First-principles data

Compound, Symmetry, System, Method, Remark, Theoretical bandgap [eV]
Zn6SSe2Te3, Aem2, -, M06-SX, -, 1.98
triclinic Li₂HAsS₄, P1, constrained to the Li₂HPS₄ lattice, B3LYP, -, 3.48
monoclinic Bi₃Cu₃Te₅Se, Cm, -, HSE06, "doubtful: the cells may differ in a second way, such as a distortion that only some of them made, so their differences needn't come from the stated change", 0.77
orthorhombic AlCuZr, Imma, constrained to the TiCuAl lattice, HSE06, -, 0.00
monoclinic C₈H₅NiS₅, P2₁, under 6 GPa, HSE06+D3(BJ), -, 0.95
Sn2PtS3Se3, P3m1, -, r2SCAN+D3(BJ), -, 0.48
monoclinic SnWS₄, Cm, -, HSE12+SOC, -, 0.00
AgBiF4, Pmn21, -, LAK, -, 2.63
tetragonal Pt₂FeTi, I4/mmm, -, HSE06, -, 0.00
trigonal Sn₄VTe₁₀, P3̄m1, -, HSEsol, -, 0.00
monoclinic C₅H₅BO₄, P2₁/c, -1.2% equibiaxial strain in (001), DD-RSH-CAM, -, 5.20
trigonal BiSnPd₂Au, P3m1, -, HSE12s, -, 0.00
orthorhombic Cu₂CaO₃, Pmmn, -0.5% equibiaxial strain in (001), HSE06, -, 0.00
tetragonal Al₂AuCuSe₄, I4̄, under 2 GPa, HSE06, -, 1.89
triclinic RbSeO₄F, P1̄, constrained to the RbSO₄F lattice, M08-SO, -, 9.09
TaNb2Mo3, I4/mmm, I4/mmm order with 56% unlike pairs, HSE06, -, 0.00